Simulation summary

IrAl (CsCl prototype), Σ5 (310)[001] symmetric tilt GB, Ir on Al site, substitutional at Al, d = 2.0 Å from the GB plane, antisite coverage 1 per 0.85 nm²
functional: DFT-r2SCAN
remark: not checked against measurements
ΔE_seg from a substitutional site in bulk IrAl (negative = attractive): -1.23 eV